Compound	Space group	System	Functional	Result
NiTa2O6	P42/mnm	(100) surface, 9.5 Å film	r2SCAN	largest single-site spin moment (m_max) 1.678 μ_B
(100) ZrAu₂ surface	I4/mmm, #139	film 8.9 angstroms in thickness	PBEsol	work function 4.2 eV